First-principles data

Crystal	System	Functional	Remark	Result
oxygen vacancy with incorporated nitrogen near the interface between amorphous Al$_{2}$O$_{3}$ and the amorphous InGaZn$_{4}$O$_{7}$ beneath it	z = 0.2 Å into amorphous InGaZn$_{4}$O$_{7}$, with z = 0 at interface 2	r2SCAN	one site in one model; the glass itself may hold the carrier; includes a wider rearrangement of the stack; the same calculation in HSE06 missed its lab check	defect level (+3/-1) above E$_{V}$ of a-InGaZn$_{4}$O$_{7}$ 0.67 eV
interstitial hydrogen near the interface between amorphous HfO$_{2}$ and the underlying amorphous InGaZn$_{4}$O$_{7}$	site in a-InGaZn$_{4}$O$_{7}$ at 3.4 Å from interface no. 1, bound to 1 O in the +1 state and to 2 Zn in the -1 state	HSE06	one site in one model; a metastable level; a charge may be bound only by the small cell; this method missed its lab check	defect level (0/-1) above E$_{V}$ of a-InGaZn$_{4}$O$_{7}$ 1.38 eV; E$_{C}$ − E$_{t}$ (0/-1, a-InGaZn$_{4}$O$_{7}$) 1.09 eV; defect level (0/-1) above E$_{V}$ of a-HfO$_{2}$ 1.08 eV; E$_{C}$ − E$_{t}$ (0/-1, a-HfO$_{2}$) 4.48 eV